First-principles data

Crystal & System & Method & Remark & Outward translational energy of desorbed AlF$_2$ (estimated, 17.78 eV recoil) [eV] & Outward translational energy of desorbed AlF (estimated, 18.76 eV recoil) [eV] \\
\hline
fluorinated α-Al2O3(0001), with 15.3 bridging F per nm², then modified (O replaced by 2 F: 0.7 per nm²) & recoil ejection of AlF from the surface, whole AlF group kicked along the outward surface normal, 3 Al–F bonds to the surface, group's Al atom 1.63 Å below the topmost atom, 1.37 nm² cell, 0 K & r2SCAN molecular dynamics & not checked against measurements & 0.15 & 1.55 \\